Simulation summary

The 197Au Mössbauer spectrum of Pd8AuP2 (space group C2/m) was studied in r²SCAN, where its quadrupole splitting (Au) equals -0.22 mm/s, its field gradient Vzz (Au) equals -2.06 ×10²¹ V/m² and its field gradient's asymmetry (Au) equals 0.34.
Within r²SCAN, Sr₂YbReO₆ (space group Fm3̄m, no. 225) is found to have a states at the Fermi level per eV per atom of its element (Sr 4d) of 0.061, a states at the Fermi level per eV per atom of its element (Yb 5d) of 0.061, a states at the Fermi level per eV per atom of its element (Yb 4f) of 2.33, a states at the Fermi level per eV per atom of its element (Re 5d) of 1.49 and a states at the Fermi level per eV per atom of its element (O 2p) of 0.17.
Within r²SCAN with HSE06 band edges, the CuSe₂–Ge(111) interface (remark: this method failed its lab check) is found to have an electron barrier of 0.40 eV and a hole barrier of 0.25 eV.
Within r²SCAN+rVV10, LiPd(101̄0) [P6̄m2] grown on TbAs(100) [Fm3̄m] (remark: the work of separation and contact potential missed their lab checks) is found to have a work of separation of 1.89 J/m² and a contact potential of -0.82 eV.